Simulation summary

With r2SCAN+rVV10, we obtain for TeSe2 (P21) a calculated E_g^dir (with SOC) of 1.14 eV.
With DFT (r2SCAN), we obtain for RbNaTiO3 (#15) an average Bader charge of Rb of 0.83 e, an average Bader charge of Na of 0.87 e, an average Bader charge of Ti of 2.22 e and an average Bader charge of O of -1.31 e.
With DFT (r2SCAN), we obtain for Sc2Au3Zn5 (#36) an unscreened plasma frequency of 3.12 eV, a root-mean-square Fermi velocity of 4.17 ×10⁵ m/s, a product of resistivity and mean free path of 22.3 ×10⁻¹⁶ Ω m², a minimum plasma frequency of 1.78 eV, a largest intraband plasma frequency of 4.20 eV and a resistivity scaling figure of merit ρλ for the best axis of 13.1 ×10⁻¹⁶ Ω m².
With r2SCAN+rVV10, we obtain for Ba4PtAg (C2/c) a d_NN(Ba–Pt) of 3.07 Å and a d_NN(Ba–Ag) of 3.26 Å.